First-principles data

half-Heusler HfPtGe in F$\bar{4}$3m, No. 216, at 10 GPa by SCAN → calculated band-gap energy 1.51 eV
Hf2MoIn in P4/mmm, at 4 GPa by HSE06 → calculated band-gap energy 0.00 eV
K$_{4}$Pt$_{2}$Se$_{3}$S in C2, No. 5 by HSE06 → calculated band-gap energy 2.05 eV
K$_{3}$TeO$_{4}$Cl in P$\bar{4}$3m, No. 215 by DD-r²SCANH → calculated band-gap energy 7.41 eV
Pd7Co in Fm-3m by LDA → calculated band-gap energy 0.00 eV
CaMn$_{2}$P$_{2}$ in I4/mmm, No. 139 by HSE06 → calculated band-gap energy 0.00 eV
rhombohedral vanadium(III) oxide, -1.2% biaxial strain in the (10-10) plane by OFR2 → calculated band-gap energy 0.00 eV; vs expt.: unstrained V2O3 (monoclinic, C2/c): optical gap 0.66 eV (low-temperature insulating phase)
Hg$_{3}$Mg$_{2}$Zn$_{2}$Se$_{7}$ in P1, No. 1 by DD-r²SCANH → calculated band-gap energy 1.74 eV
SnGe$_{2}$SiTe$_{8}$ in P$\bar{4}$, No. 81 by r²SCAN+D3(BJ)-ATM → calculated band-gap energy 0.64 eV
CaYPdAg in F$\bar{4}$3m, No. 216 by HSE06 → calculated band-gap energy 0.00 eV
GeSb$_{2}$Se$_{4}$ in R$\bar{3}$m, No. 166, -0.75% uniaxial strain along [0001] by HSE06 → calculated band-gap energy 0.37 eV
VCo$_{2}$Zn in P4/mmm, No. 123, +4.5% shear strain between [110] and [001] by HSE06 → calculated band-gap energy 0.00 eV